* AuAl<sub>7</sub> (space group Fm-3m, #225): PBEsol (remark: doubtful) average DOS within approximately ±0.4 eV of the Fermi level 0.377 states/eV per atom
* (11-20) InGa<sub>4</sub>Bi surface (space group P6/mmm, #191), t<sub>film</sub> = 9.5 Å: PBEsol work function Φ 4.06 eV
* Li<sub>8</sub>Be<sub>4</sub>Sn<sub>3</sub>Ge (space group P-43m, #215): PBEsol average volume per atom 13.9 Å^3/atom
* SrLa<sub>3</sub>Ti<sub>4</sub>O<sub>12</sub> (space group Pmm2, #25), neutral La monovacancy (site 1 of 3), 40 atoms per supercell, pure elements as reference: r²SCAN+SOC energy of formation 2.53 eV
* (110) SrLaAgIn surface (space group F-43m, #216), t<sub>film</sub> = 8.2 Å: r²SCAN+SOC (remark: doubtful) average DOS within approximately ±0.2 eV of the Fermi level 0.785 states/eV per atom
* PdFeTe<sub>2</sub> (space group P-3m1, #164): LDA average DOS within approximately ±0.2 eV of the Fermi level 1.348 states/eV per atom, average electron speed at the Fermi level 2.604 10⁵ m/s, spin polarization ratio near the Fermi energy -56.14 %, largest atomic spin magnetic moment 2.552 Bohr magnetons
* HfPtSi (space group Pnma), Mn substituting for Pt, 1 in 8: PBEsol (remark: doubtful: the moment doesn't fit the electron count, so bands are partly filled on this k-mesh) theoretical energy gap between occupied and unoccupied states 0.000 eV
* CrPS<sub>4</sub> (space group C2/m, #12), freestanding sheet, 1-layer slab: r²SCAN+rVV10 average nearest-neighbor distance ⟨d<sub>NN</sub>⟩ 2.099 Å, thickness d from the bottommost to the topmost atom 3.708 Å, cell length a 7.258 Å, unit-cell edge length b 10.83 Å
* BaPd<sub>2</sub>Al<sub>3</sub> (space group P6/mmm, #191): vdW-DF-C09 average DOS within approximately ±0.4 eV of the Fermi level 0.609 states/eV per atom
* (11-20) MgS<sub>2</sub> surface (space group R-3m, #166), t<sub>film</sub> = 9.8 Å: WC ionisation energy 4.96 eV
* (110) Mg<sub>5</sub>Sn<sub>2</sub> surface (space group Ibam, #72), t<sub>film</sub> = 13.1 Å: HSE06 (remark: doubtful) work function Φ 3.53 eV
* Mg<sub>5</sub>Pd<sub>6</sub>Sn (space group P2/m, #10), Au at the Pd position (next to 7 Mg, 6 Pd and 1 Sn), sublattice concentration 1/12: PBEsol energy of substitution 0.31 eV
* orthorhombic PtSi: r²SCAN+rVV10 average DOS within approximately ±0.4 eV of the Fermi level 0.237 states/eV per atom
* Mg2NbIn (space group P4/mmm): r2SCAN cell length a 4.233 Å, c-axis length 4.373 Å
* phi-AgIn<sub>2</sub> (space group I4/mcm, #140), Lu at the In position, sublattice concentration 1/16: r2SCAN cell length a 6.861 Å, c-axis length 5.699 Å, ⟨d<sub>NN</sub>⟩ (dopant site, 15-fold coordination) 3.368 Å, per-atom volume change ΔV/V<sub>0</sub> -0.570 %
* In<sub>6</sub>GaP<sub>7</sub> (space group P1, #1), Se at the P position (site 2 of 4), sublattice concentration 1/14: r2SCAN (remark: doubtful) energy of substitution 0.36 eV
* La2Pd4InAl (space group P-3m1), (10-10) surface, 11.7 Å film: r2SCAN E<sub>surf</sub> 1.36 J m⁻²
* Ba3Mg2 (space group P4/mmm), (101) surface, 4.2 Å film: HSE06 theoretical bandgap 0.00 eV
* TaMo2 (space group P4/mmm), neutral Mo vacancy (next to 10 Mo and 4 Ta), 24-atom cell, Ta-rich: MS-B86bl (remark: doubtful: it includes the strain energy of another functional's geometry) energy of formation 3.57 eV
* (110) Nb<sub>10</sub>C<sub>7</sub> surface (space group C2/m, #12), t<sub>film</sub> = 9.7 Å: r2SCAN theoretical bandgap 0.00 eV
* W<sub>2</sub>Mo<sub>3</sub>S<sub>2</sub>Se<sub>8</sub> (space group Cm, #8), freestanding sheet, 1-layer slab: r²SCAN+D3(BJ) directionally averaged hole effective mass (harmonic mean) 0.521 mₑ
* BaMoFeP2 (space group I-4m2), (100) surface, 5.8 Å film: PBEsol magnetic moment 0.59 μB/atom
* Ni2BiSbO8 (space group Imm2): HSE06 magnetic moment 0.17 μB/atom
* Sn2PtS6 (space group C2/m), P substituting for S (next to 1 Pt and 2 Sn), 1 in 18: r²SCAN+D3(BJ) cell length a 12.82 Å, unit-cell edge length b 3.647 Å, c-axis length 8.301 Å, ⟨d<sub>NN</sub>⟩ (dopant site, 3-fold coordination) 2.490 Å, per-atom volume change ΔV/V<sub>0</sub> -2.150 %